DFT results

Q: What does HSE06@PBE give for Cd3SeTe2 (I-4m2)?
A: The calculated smallest direct gap is 1.295 eV.